{"compound": "Mg4PdAl", "space_group": "I422", "system": "(100) surface, 13.4 Å film", "method": "PBEsol", "surface energy γ [J/m2]": 0.97}
{"compound": "SrNiF4", "space_group": "Cmc2_1, no. 36", "system": "(0 1 0) surface plane, thickness t = 14.3 Å", "method": "LDA", "remark": "not the ground state; doubtful: it includes the strain energy of another functional's geometry", "surface energy γ [J/m2]": 0.60}
{"compound": "CoPt2", "space_group": "I41/amd", "system": "(001) surface, 5.7 Å film", "method": "MACE-MPA-0 (machine-learned potential)", "surface energy γ [J/m2]": 2.29}
{"compound": "RuNbO4", "space_group": "I4_1md, no. 109", "system": "(1 1 0) surface plane, thickness t = 4.8 Å", "method": "HISS", "remark": "doubtful: it includes the strain energy of another functional's geometry", "surface energy γ [J/m2]": 1.21}
{"compound": "Hg2Zn3S2Te3", "space_group": "Imm2", "system": "(010) surface, 4.2 Å film", "method": "MS0", "remark": "doubtful: it includes the strain energy of another functional's geometry", "surface energy γ [J/m2]": 0.18}
{"compound": "TaNbGe4", "space_group": "C2/m, no. 12", "system": "(1 1 0) surface plane, thickness t = 9.4 Å", "method": "HSE12+SOC", "remark": "doubtful: it includes the strain energy of another functional's geometry", "surface energy γ [J/m2]": 1.85}
{"compound": "Ag4TeO5", "space_group": "I4/m", "system": "(001) surface, 7.8 Å film", "method": "rev-vdW-DF2", "remark": "doubtful: it includes the strain energy of another functional's geometry", "surface energy γ [J/m2]": 0.73}
{"compound": "HfAuAg", "space_group": "P4/nmm, no. 129", "system": "(1 0 0) surface plane, thickness t = 8.6 Å", "method": "PET-OMAD-S (machine-learned potential)", "surface energy γ [J/m2]": 1.76}
{"compound": "MnAuO3", "space_group": "P2_1/m, no. 11", "system": "(1 0 0) surface plane, thickness t = 13.3 Å", "method": "LDA+U", "remark": "not the ground state; doubtful: it includes the strain energy of another functional's geometry", "surface energy γ [J/m2]": 1.83}
{"compound": "Fe6PdNi5", "space_group": "Cmmm, no. 65", "system": "(0 1 0) surface plane, thickness t = 5.3 Å", "method": "HSE06", "remark": "doubtful: it includes the strain energy of another functional's geometry", "surface energy γ [J/m2]": 2.04}
{"compound": "Rb2Se5", "space_group": "C2/m, no. 12", "system": "(0 1 0) surface plane, thickness t = 12.7 Å", "method": "WC", "surface energy γ [J/m2]": 0.30}
{"compound": "Mg3La3Pt2Pd", "space_group": "P-62m, no. 189", "system": "(10-10) surface plane, thickness t = 19.8 Å", "method": "PET-MAD-S 1.6 (machine-learned potential)", "surface energy γ [J/m2]": 1.05}